First-principles data

Q: What does r2SCAN give for grain-boundary diffusion of Ta along the Σ11 (113)[1-10] symmetric tilt boundary of fcc Rh (remark: this method missed its lab check)?
A: The Q = E_f + Em along [1-10] (E_f = 0 if no defect must form) is 2.32 eV, the Q = E_f + Em along [33-2] (E_f = 0 if no defect must form) is 3.36 eV, the minimum activation energy over directions, referenced to bulk diffusion is -1.40 eV and the minimum Qgb plus segregation energy, relative to lattice diffusion is -1.41 eV.

Q: What does r2SCAN give for diffusive transport of aluminum along the Σ3[1-10](112) symmetric tilt GB in copper (fcc) (remark: this method missed its lab check)?
A: The Q = E_f + Em along [1-10] (E_f = 0 if no defect must form) is 1.30 eV, the Q = E_f + Em along [11-1] (E_f = 0 if no defect must form) is 1.55 eV, the minimum activation energy over directions, referenced to bulk diffusion is -0.58 eV and the minimum Qgb plus segregation energy, relative to lattice diffusion is -0.67 eV.

Q: What does RPBE give for intergranular diffusion of Cl along the Σ13 (510)[001] symmetric tilt grain boundary of bcc Mo (remark: the same calculation in r2SCAN missed its lab check; may depend on the cell's width)?
A: The Q = E_f + Em along [1-50] (E_f = 0 if no defect must form) is 3.04 eV, the minimum activation energy over directions, referenced to bulk diffusion is -1.73 eV and the minimum Qgb plus segregation energy, relative to lattice diffusion is -4.00 eV.

Q: What does PBEsol give for boundary diffusion of B along the Σ5 (001) TGB in face-centered cubic Ir (remark: the same calculation in r2SCAN missed its lab check)?
A: The Q = E_f + Em along [-130] (E_f = 0 if no defect must form) is 1.85 eV.

Task: estimate the PBEsol result for Mo diffusion along the (10-12)[1-210] symmetric tilt grain boundary in hcp Ru (remark: the same calculation in r2SCAN missed its lab check).
Answer: Q = E_f + Em along [1-210] (E_f = 0 if no defect must form) 4.13 eV, Q = E_f + Em along [10-1-1] (E_f = 0 if no defect must form) 4.50 eV, minimum activation energy over directions, referenced to bulk diffusion -1.42 eV and minimum Qgb plus segregation energy, relative to lattice diffusion -1.71 eV